Calculated properties

Q: What does rVV10 give for monoclinic Sn₂TiS₆ (C2/m)?
A: The ΔEf is -0.76 eV per atom.

Task: estimate the PET-MAD-S 1.6 (machine-learned potential) result for monoclinic Cu₂Al₂SeTe₃ (C2).
Answer: atomic volume 25.9 Å³ per atom

Q: What does DFT (PBEsol) give for wurtz-kesterite Cu₂ZnSiS₄ (-1.5% biaxial strain in the (001) plane)?
A: The lowest optical-branch frequency at the BZ center (negative for an imaginary mode) is 65.01 cm-1, the average high-frequency dielectric constant is 7.766 and the orientationally averaged refractive index in the long-wavelength limit is 2.787.

Q: What does DFT (PBEsol) give for orthorhombic In₃AlNAs₃ (Pmm2) (at 2 GPa) (remark: without LO-TO splitting)?
A: The top zone-centre optical mode is 424 cm-1.

Task: estimate the DFT (PBEsol) result for monoclinic HfW (P2₁/m).
Answer: bulk resistivity at room temperature 26.6 μΩ·cm

Q: What does hybrid DFT (HSE06) give for monoclinic Cu₂Al₂Te₃S (C2) (on the lattice of Cu2Ga2Te3S)?
A: The theoretical band-gap energy is 2.09 eV.

Q: What does MS-PBEl give for tetragonal InAlP₂ (I4̄2d) (-3% biaxial strain in the (001) plane)?
A: The energy difference ΔE with respect to the unstrained lattice is 16.01 meV atom⁻¹ and the average of the two in-plane principal stresses (tension taken as positive) is -3.733 GPa.

Q: What does PBEsol+DMFT give for cubic TiAuAl (F4̄3m) (on the lattice of ZrAuAl)?
A: The theoretical band-gap energy is 0.51 eV.

Task: estimate the hybrid DFT (HSE06) result for tetragonal Ca₂Ag₃AuIn₂ (P4̄m2).
Answer: ΔEf -0.38 eV per atom

Q: What does DFT (PBEsol) give for CsCu2BiCl6 (R-3) (remark: doubtful: two programs disagree under PBEsol)?
A: The aggregate shear-wave velocity VS is 0.971 km s⁻¹ and the θD from the mean sound velocity is 102.7 K.

Task: estimate the B3PW91 result for tetragonal Zn₂SnSiSb₄ (I4̄).
Answer: theoretical band-gap energy 1.12 eV

Q: What does SOGGA give for tetragonal LaAuAl₃ (I4mm)?
A: The ρλ along the c-axis is 23.05 10⁻¹⁶ Ω m².

Q: What does DFT (PBEsol) give for Mo5PtAl2 (P-4m2) (remark: without LO-TO splitting)?
A: The top zone-centre optical mode is 363 cm-1.

Task: estimate the hybrid DFT (HSE06) result for orthorhombic YSn (Cmcm).
Answer: theoretical band-gap energy 0.00 eV

Q: What does r2SCAN+rVV10 give for trigonal SnVSe₂Te₂ (P3m1) (remark: without LO-TO splitting)?
A: The top zone-centre optical mode is 297 cm-1.

Task: estimate the r2SCANh result for tetragonal KNa₂CuO₂ (I4mm).
Answer: theoretical smallest valence-to-conduction band gap at the same k-point 3.305 eV

Q: What does rVV10 give for trigonal SnSc₄S₇ (P3̄m1)?
A: The me* is 2.44 mₑ.

Q: What does PET-MAD-S 1.6 (machine-learned potential) give for tetragonal CuGa₃As₂Se₂ (P4̄m2) (remark: without LO-TO splitting)?
A: The top zone-centre optical mode is 269 cm-1.

Q: What does B1WC give for orthorhombic AgC₂N₃ (Pnma) (+2% biaxial strain in the (001) plane)?
A: The theoretical band-gap energy is 4.95 eV.

Task: estimate the DFT (PBEsol) result for rhombohedral Hg₅SSe₄ (R3m).
Answer: theoretical band-gap energy 0.00 eV

Q: What does PET-MAD-S 1.6 (machine-learned potential) give for monoclinic KAg₂SbSe₃S (Cm) (remark: doubtful: it relaxed to a cell whose proportions differ from the given one's by over 8%)?
A: The atomic volume is 28.1 Å³ per atom.

Task: estimate the DFT-LDA result for AgAl3 (P21/m).
Answer: mean density of states in a window of roughly ±0.2 eV centred on EF 0.345 states/eV per atom

Q: What does hybrid DFT (HSE06) give for antifluorite Li₂Te?
A: The theoretical smallest valence-to-conduction band gap at the same k-point is 4.049 eV.

Task: estimate the DFT (r2SCAN) result for VWO5 (Amm2).
Answer: ΔEf -2.34 eV per atom

Task: estimate the DFT-LDA result for BeCN2 (I-4m2) (+2% uniaxial strain along [001]).
Answer: energy difference ΔE with respect to the unstrained lattice 4.694 meV atom⁻¹ and σ (uniaxial, tension positive) 8.766 GPa

Q: What does DFT (r2SCAN) give for trigonal Li₆AsP (P3̄m1) (2 + 2 superlattice)?
A: The atomic volume is 15.2 Å³ per atom.

Q: What does DFT (r2SCAN) give for monoclinic SrHfNbVO₈ (Cm) (remark: doubtful)?
A: The directionally averaged hole effective mass (harmonic mean) is 2.473 mₑ.

Task: estimate the rVV10 result for orthorhombic CN₂OS₂ (P2₁2₁2₁).
Answer: K0 13 GPa

Q: What does DFT (PBEsol) give for orthorhombic RuFeO₃ (Amm2) (remark: not the ground state)?
A: The ΔEf is -0.92 eV per atom.

Q: What does DFT (PBEsol) give for tetragonal LaNiRuGe₂ (I4̄m2)?
A: The lowest optical-branch frequency at the BZ center (negative for an imaginary mode) is 122.8 cm-1, the ρph(300 K) in the ab plane is 30.54 μΩ·cm, the phonon-limited resistivity along the c axis at room temperature is 13.34 μΩ·cm, the electron-phonon coupling constant λ is 0.277 and the conduction-electron mean free path at room temperature is 7.663 nm.

Task: estimate the hybrid DFT (HSE06) result for PtTlF6 (C2/m) (remark: doubtful: it includes the strain energy of another functional's geometry).
Answer: ΔEf -1.51 eV per atom

Task: estimate the hybrid DFT (HSE06) result for orthorhombic LaSi₅ (Immm).
Answer: ΔEf -0.15 eV per atom